Computed values

When Re at the Cu/TaN coincidence phase boundary, (111) plane of Cu against the N-terminated (0001) plane of WC-type TaN (A = 0.66 nm² per solute, coincidence lattice of 4:3 surface meshes, azimuthal rotation 30°, TaN strained by -0.6% and -0.6%) is calculated with r2SCAN meta-GGA (remark: not checked against measurements; an idealized interface, with no sites tried inside the TaN; the fracture surfaces are metastable), the free-surface segregation energy in copper, solute on the Cu fracture surface, referenced to a bulk substitutional site (negative if bound) is 0.11 eV.
When Sb at a Σ = 5 (001) twist boundary in fcc Cu (area per solute atom of 0.64 nm²) is calculated with r2SCAN meta-GGA (remark: not checked against measurements), the E(solute at its most stable site on either fracture surface) − E(solute on a substitutional site in bulk Cu) is -1.99 eV.